Simulation summary

Au₇Zn in Fm3̄m; PBEsol+D3(BJ); DOS near EF (about ±0.4 eV): 0.316 states/eV per atom
Ta₅Si₃ in Fmmm; HSE03; DOS near EF (about ±0.4 eV): 0.313 states/eV per atom
B11 TiAg in P4/nmm, substitutional In impurity at the Ti site, 1 in 16; DFT-PBEsol; DOS near EF (about ±0.4 eV): 0.600 states/eV per atom
Y₂ScInN in P4/mmm; DFT-PBEsol; DOS near EF (about ±0.4 eV): 0.467 states/eV per atom
Ca3Au4Zn2In2 in P-3m1; DFT-HSE06; DOS near EF (about ±0.4 eV): 0.384 states/eV per atom
WAlO₄ in Cmmm, substitutional Si impurity at the O site (next to 1 Al and 2 W), 25% Si; MS-PBEl; DOS near EF (about ±0.4 eV): 0.282 states/eV per atom
Ta₃WS₇Se in Cm; rev-vdW-DF2; DOS near EF (about ±0.4 eV): 0.507 states/eV per atom
Sc₈C₃Se₄O in R3̄m; DFT-HSE06; DOS near EF (about ±0.4 eV): 0.242 states/eV per atom
AgSnZnMnSe₄ in C2; DFT-HSE06; DOS near EF (about ±0.4 eV): 0.132 states/eV per atom; spin polarization around the Fermi energy: -75.29 %; largest atomic spin magnetic moment: 4.500 Bohr magnetons
La₄Rh₃ in I4̄3d, neutral antisite Rh on the La sublattice, 28-atom cell; DFT-PBEsol; DOS near EF (about ±0.4 eV): 0.631 states/eV per atom
Cu₂GeS₃ in Imm2, substitutional Si impurity at the Ge site, 1 in 5; DFT-r2SCAN; DOS near EF (about ±0.4 eV): 0.109 states/eV per atom
CaPt₂In in P6₃/mmc, substitutional Zr impurity at the Ca site, 1 in 8; optB88-vdW; DOS near EF (about ±0.4 eV): 0.434 states/eV per atom
Ta₄CoP in I422, substitutional As impurity at the P site, 1 in 4; DFT-r2SCAN; DOS near EF (about ±0.4 eV): 0.568 states/eV per atom
CuHgF₅ in C2/m, substitutional Zn impurity at the Cu site, 1 in 4; DFT-PBEsol (remark: doubtful: the moment doesn't fit the electron count, so bands are partly filled on this k-mesh); DOS near EF (about ±0.4 eV): 0.214 states/eV per atom; spin polarization around the Fermi energy: 5.55 %; net spin magnetic moment per cell: 1.664 Bohr magnetons; largest atomic spin magnetic moment: 0.804 Bohr magnetons
LaCu₁₀In in Pmmm; vdW-DF2; DOS near EF (about ±0.4 eV): 0.410 states/eV per atom
Sr₃Pt₇Zn₂ in C2/m, substitutional In impurity at the Zn site, 1 in 6; AM05; DOS near EF (about ±0.4 eV): 0.458 states/eV per atom
Cu₂SnTe₃ in Cm, substitutional Au impurity at the Cu site, 1 in 10; MS1; DOS near EF (about ±0.4 eV): 0.200 states/eV per atom
Sc₂HfB₆ in P6/mmm; DFT-r2SCAN; DOS near EF (about ±0.4 eV): 0.232 states/eV per atom
Ti₆AuAs₂ in P31m, neutral vacant Ti site (11-fold site), 27-atom cell; HSE12s+SOC (remark: doubtful: a label or description may not fit the structure that was computed); DOS near EF (about ±0.4 eV): 0.621 states/eV per atom
WAs₂ in C2/m; DFT-PBEsol; DOS near EF (about ±0.4 eV): 0.397 states/eV per atom
CaFeIrP₂ in I4̄m2, neutral vacant Ir site, 25-atom cell; DFT-r2SCAN; DOS near EF (about ±0.4 eV): 0.431 states/eV per atom
Ta₂NbIr in P4₂/mmc, neutral antisite Nb on the Ir sublattice, 32-atom cell; DFT-r2SCAN; DOS near EF (about ±0.4 eV): 0.593 states/eV per atom
Lu₂AuCu in Pmc2₁; vdW-DF-C09; DOS near EF (about ±0.4 eV): 0.709 states/eV per atom
Hf₃Zr₃CN₃ in P1, substitutional Sn impurity at the Zr site (next to 2 C and 4 N), 1 in 9; BEEF-vdW; DOS near EF (about ±0.4 eV): 0.497 states/eV per atom
AgCuNiSn in R3̄m, neutral vacant Sn site (next to 6 Cu and 2 Ni), 32-atom cell; DFT-r2SCAN; DOS near EF (about ±0.4 eV): 0.400 states/eV per atom
infinite-layer CaCuO₂, substitutional Mo impurity at the Cu site, 1 in 8; r2SCAN+SOC; DOS near EF (about ±0.4 eV): 0.248 states/eV per atom
Ta₂WMoS₈ in P6̄m2, substitutional Sb impurity at the W site, 1 in 4; MS1 (remark: doubtful: the cells may differ in a second way, such as a distortion that only some of them made, so their differences needn't come from the stated change); DOS near EF (about ±0.4 eV): 0.376 states/eV per atom
Y₂RuFeSi₂ in P4̄m2, substitutional Pb impurity at the Si site, 1 in 8; TM; DOS near EF (about ±0.4 eV): 0.760 states/eV per atom
Sr₂In in P31m, neutral vacant In site (9-fold site), 27-atom cell; DFT-HSE06; DOS near EF (about ±0.4 eV): 0.532 states/eV per atom
1T-PdTe₂, substitutional I impurity at the Te site, 16.7% I; DFT-PBEsol; DOS near EF (about ±0.4 eV): 0.542 states/eV per atom
Ba8Bi5Te in I-4, neutral Te-on-Bi antisite (site 2 of 2), 28-atom cell; SG4 (remark: doubtful: the average over energy may be far from the value at the Fermi level itself, and can even change the other way); DOS near EF (about ±0.4 eV): 0.572 states/eV per atom
MgPd₄Zn₃ in P4/mmm; WC; DOS near EF (about ±0.4 eV): 0.261 states/eV per atom